When a (001)-cut slab of InZn3 (approx. thickness 8 Å, Cd instead of the outermost In) is calculated with PBEsol, the work function φ is 4.31 eV.

We ran WC on the (010) surface of La4Br5Cl (C2/m) (8.0 Å film) and found that its work function φ is 2.33 eV.

We ran HSE06 on the (100) surface of Pd8Cr (#139) (thickness t = 4.1 Å) (remark: not the ground state; doubtful) and found that its work function φ is 4.41 eV.

We ran rVV10 on an isolated sheet of SnPdSe3 (#11) (2L) and found that its work function φ is 5.31 eV.